Computed values

hybrid DFT (HSE06) gives Na6SbF12 (space group R-3) a largest magnitude of the magnetisation integrated over one F-centred atomic sphere of 0.17 μ_B.
hybrid DFT (HSE06) predicts that MgNiSnO4 (space group Imma) has a largest magnitude of the magnetisation integrated over one Ni-centred atomic sphere of 1.72 μ_B.